First-principles data

r²SCAN ΔSCF on r²SCAN+rVV10 geometries run on bare W(110) surface, surface W atom (bonded to 10 W, and to N of the adsorbate; 0.1 Å above the adsorbate-free surface's top heavy atom; one of 4 alike) beside the adsorbed product of the step Ti(NMe2)3* → Ti(NMe2)2* + NMe2* (earlier: Ti(NMe2)4 dissociates at its bond to NMe2), surface coverage 0.88 nm⁻² (remark: its lab check passed, but had no case like this; the product may have lower forms) finished: E_B(W 4f7/2) (E_F = 0, calibrated to one experimental line) = 31.22 eV, W 4f7/2 core-level shift with respect to the substrate line = -0.17 eV, initial-state W 4f7/2 chemical shift referenced to the substrate signal = -0.03 eV, relaxation contribution to the W 4f7/2 chemical shift with respect to the substrate peak = -0.14 eV